Computed values

rhombohedral Cu2Cr3SbSe8 (R-3m, no. 166) / HSE06 hybrid DFT / maximum spin magnetic moment on a single atom 3.031 μ_B